DFT results

Calculations on the gadolinium yttrium zirconium nitride GdYZr3N5 in R3m with DFT-r2SCAN (remark: the magnetic order is undecided) yield a net spin moment of 0.70 μB/atom. Calculations on Li7Ge3OsO12 in C2 with DFT-r2SCAN yield a net spin moment of 0.00 μB/atom. Calculations on Os3C4O4I8 in P-1 with r2SCAN+rVV10 yield a net spin moment of 0.00 μB/atom. Calculations on intermetallic LiRu2Sn in Fm-3m with DFT-r2SCAN yield a net spin moment of 0.36 μB/atom. With DFT-HSE06, we obtain for double perovskite Ba2NiMoO6 in Fm-3m a net spin moment of 0.00 μB/atom. With r2SCAN+U, we obtain for the copper manganese oxide CuMn2O4 in I4_1/a a net spin moment of 1.00 μB/atom. Calculations on the sodium platinum hydride Na2PtH6 in Fm-3m with DFT-HSE06 yield a net spin moment of 0.00 μB/atom. Calculations on the cesium magnesium bromide Cs3MgBr5 in I4/mcm with r2SCAN+rVV10 yield a net spin moment of 0.00 μB/atom. Calculations on ordered Sn0.1Ge0.8Si0.1 in Cm with DFT-r2SCAN yield a net spin moment of 0.00 μB/atom. With DFT-r2SCAN, we obtain for UTi2O6 in C2/m (remark: the magnetic order is undecided) a net spin moment of 0.22 μB/atom. With r2SCAN+rVV10, we obtain for As2O3 in P21 a net spin moment of 0.00 μB/atom. With r2SCAN+rVV10, we obtain for MnI2·2H2O in Cm a net spin moment of 0.00 μB/atom. Calculations on Zr7Ni2Te2 in Imm2 with DFT-r2SCAN yield a net spin moment of 0.00 μB/atom. Calculations on the cesium magnesium bismuth phosphide Cs4MgBiP in R3m with DFT-PBE yield a net spin moment of 0.00 μB/atom. With DFT-r2SCAN, we obtain for intermetallic MgPt in P4/mmm a net spin moment of 0.00 μB/atom. With DFT-r2SCAN, we obtain for ThNb4C5 in C2/m a net spin moment of 0.00 μB/atom.